Computed values

- C in place of one Ti atom 2.2 Å below the TiN(100) surface, C moves off-site on relaxation: BEEF-vdW on rescaled rev-vdW-DF2 geometries (remark: the same calculation in rev-vdW-DF2 missed its lab check on pure metals; metastable, as a structure with a displaced host atom lies over 1 eV lower; reference state: run without spin, though it may be magnetic) E$_{segr}$ from a like site at 4.2 Å depth to this site (negative if exothermic) -0.08 eV